{"compound": "ordered NbW0.5Mo1.5", "space_group": "#65", "method": "PBEsol", "formation energy [eV per atom]": -0.11}
{"compound": "Cu2 Ga1 Hf2", "space_group": "#127", "method": "PBEsol", "formation energy [eV per atom]": -0.30}
{"compound": "Br1 Cl6 Cs2 Cu1", "space_group": "#139", "method": "PET-OMAD-S (machine-learned potential)", "formation energy [eV per atom]": -1.10}
{"compound": "Al1 Ca2 Ga1 In2 Mg10", "space_group": "#5", "method": "rMS-RPBEl", "formation energy [eV per atom]": -0.14}
{"compound": "LaRhSi2", "space_group": "P21/m", "method": "PET-OMat-S (machine-learned potential)", "formation energy [eV per atom]": -0.94}
{"compound": "Ag1 Au2 Cu1 Sn2", "space_group": "#67", "method": "vdW-DF-C09", "remark": "doubtful: it includes the strain energy of another functional's geometry", "formation energy [eV per atom]": -0.05}
{"compound": "Al1 O4 W1", "space_group": "#47", "method": "PBEsol", "formation energy [eV per atom]": -2.37}
{"compound": "NaH3Si2O6", "space_group": "Fdd2", "method": "LDA", "remark": "doubtful: it includes the strain energy of another functional's geometry", "formation energy [eV per atom]": -2.35}
{"compound": "LaRh2O6", "space_group": "P-31m", "method": "r2SCAN", "formation energy [eV per atom]": -1.70}
{"compound": "TaW2", "space_group": "P63/mmc", "method": "PET-OMat-S (machine-learned potential)", "formation energy [eV per atom]": 0.08}
{"compound": "NiCo", "space_group": "P2/m", "method": "HSE06", "remark": "doubtful: it includes the strain energy of another functional's geometry", "formation energy [eV per atom]": -0.07}
{"compound": "Be1 Te2 Zn1", "space_group": "#156", "method": "HSE06", "formation energy [eV per atom]": -0.52}